DFT results

crystal, symmetry, case, method, remark, result
monoclinic Zn8SeS7, Pm, P-on-S substitution, "the study of a defect (r²SCAN+rVV10, against HSE06's band edges, with one trapped carrier's self-interaction removed)", -, "defect's formation energy in mid-gap, under the growth that favours it 0.43 eV"
monoclinic AlBeMgCuS4, Pc, -, "r²SCAN, without spin-orbit coupling, over all directions", -, mean electron mass 0.47 electron masses
hexagonal Sc4Au3AgO8, P6_3/mmc, -, r2SCAN meta-GGA, -, binding energy of a hydrogen-like donor 61.0 meV; orbital radius of a hydrogen-like donor 8.7 Å; static permittivity that screens a point charge 13.2
Zn24Se6S17, Pm, -, r2SCAN meta-GGA, -, volume 20 Å³ per atom
monoclinic HfAs2O7, C2, "neutral O vacancy, O-rich regime", r2SCAN meta-GGA, -, defect formation energy 2.5 eV
orthorhombic Y2LaS4, Cmcm, -, r2SCAN meta-GGA, -, density 4.39 g/cm³; energy above competing phases 9 meV/atom; cohesive energy 5.86 eV/atom; states at Fermi level 0.23 per eV per atom
tetragonal Ta9Ti2S2, I4/mmm, -, r2SCAN meta-GGA, -, density 12.94 g/cm³; energy above competing phases 42 meV/atom; cohesive energy 7.16 eV/atom; states at Fermi level 0.92 per eV per atom
orthorhombic Ta2IrAlO8, Cmm2, -, HSE06 hybrid DFT, -, volume 11 Å³ per atom
rhombohedral Cr2AlY2F15, R-3c, -, r2SCAN meta-GGA, -, shear modulus 28 GPa; Young's modulus 54 GPa
Mg11BeSnSi11As24, P1, (010) surface, r2SCAN meta-GGA, may be polar, surface energy 0.9 J/m²
orthorhombic Pt3Ta, Pmmn, (001) surface, r2SCAN meta-GGA, -, work function 5.2 eV
monoclinic InPbTeI, C2/m, (20-1) surface, r²SCAN+rVV10, -, surface energy 0.3 J/m²